r²SCAN ΔSCF on r²SCAN+rVV10 geometries predicts that a surface Hf atom (bonded to 4 O, and to O of the adsorbate; 0.8 Å below the adsorbate-free surface's top heavy atom) beside reacted MeOH (split into CH3O (on Hf) and H (on O)) on clean m-HfO2(001) (adsorbate coverage of 0.95 per nm²) (remark: its lab check passed, but had no case like this; the surface is metastable, as it has a lower form; other products may be lower; less sure for a transition metal in a compound) has a Hf 4f7/2 binding energy shift relative to the substrate peak of -0.35 eV, a Hf 4f7/2 CLS in the initial-state approximation, relative to the substrate peak of -0.63 eV and a screening component of the substrate-referenced hafnium 4f7/2 binding-energy shift of 0.28 eV.